surface-bound SiH on the Si-terminated (112) plane of tetragonal-phase MoSi₂, slab cell with a surface area of 1.24 nm²
functional: rev-vdW-DF2
remark: may be far too high, as forms that rebuild the surface were set aside
work function (4.8 per nm²): 4.49 eV
mean Bader charge per adsorbate (4.8 per nm²): 0.02 e